At the PBE+D3(BJ) level, CaMgCl<sub>4</sub> [#12] shows a calculated direct gap E<sub>g</sub>,dir of 5.064 eV. At the DFT-PBEsol level, Li<sub>2</sub>CeYSe<sub>4</sub> [#12] shows a crystal density of 5.044 g/cm³, an average nearest-neighbor distance ⟨d<sub>NN</sub>⟩ of 2.781 Å, an a-axis lattice constant of 12.95 Å, a lattice parameter b of 4.078 Å, a c lattice constant of 7.081 Å and a β angle of the conventional unit cell of 100.4 deg. At the DFT-PBEsol level, MnPt2Pd9 [P-3m1] (on the lattice of MnPt2Ni9) shows an average nearest-neighbor distance ⟨d<sub>NN</sub>⟩ of 2.506 Å and a mean Pd-site bond distance (CN = 12) of 2.527 Å. According to DFT-PBE, Ga<sub>4</sub>O [#215] has a near-Fermi-level density of states (DOS, window half-width ≈ 0.2 eV) of 0.621 states/eV per atom. At the DFT-r2SCAN level, TiTa<sub>2</sub>NbSi<sub>8</sub> [#25] shows a formation energy per atom of -0.35 eV atom⁻¹. According to DFT-r2SCAN, karrooite (MgTi2O5) [Cmcm] (+2% biaxial strain in the (100) plane) has a strain energy of 6.950 meV/atom and an average in-plane stress (σ<sub>xx</sub> + σ<sub>yy</sub>)/2 (tensile > 0) of 5.045 GPa. According to PET-OMat-S (machine-learned potential), orthorhombic magnesium silicon nitride [#33] (+2% [100] uniaxial strain, lateral dimensions fixed) has a strain energy of 4.043 meV/atom and an axial stress under uniaxial loading (tensile positive) of 5.978 GPa. At the B3LYP level, Zr<sub>3</sub>Ge<sub>3</sub>N<sub>8</sub> [#5] shows a calculated band gap of 3.14 eV. According to DFT-PBEsol, a nanosheet of HfZr<sub>2</sub>S<sub>6</sub> (in-plane uniaxial ε = +3%, ⊥ shortest lattice translation, other dimensions kept constant) has an ionization potential of 6.37 eV. At the DFT-PBE level, Hf3TiAl2C2 [P3m1] (+1.5% biaxial strain in the (10-10) plane) shows a calculated band gap of 0.00 eV. According to DFT-PBEsol, TiTa<sub>7</sub>Al<sub>2</sub>C<sub>6</sub> [#156] (-1.5% isotropic strain within the (0001) plane) has an average volume per atom of 12.3 Å³ per atom. At the rev-vdW-DF2 level, FeZnTe<sub>2</sub> [#115] (+2.4% axial strain in the [110] direction) shows a calculated band gap of 0.00 eV.